We ran ωB97M-V with measured sublimation enthalpies on the reaction Ru(tmm)(CO)3(g) → Ru(s) + 2 C2H2(g) + 3 CO(g) + H2(g) (tmm: trimethylenemethane) (remark: this method missed its lab check) and found that its reaction enthalpy at 298 K is 5.01 eV.
When the reaction MoCl4(g) + 2 H2O(g) → Mo(s) + O2(g) + 4 HCl(g) is calculated with CCSD(T) with measured sublimation enthalpies, the reaction enthalpy at 298 K is 4.46 eV.